First-principles data

Compound; Space group; System; Functional; Néel temperature in the mean-field approximation from disordered local moments [K]
Ba3Mn4Rh2As6; I4/mmm; transition: Néel; PBE disordered spins, mean field; 1602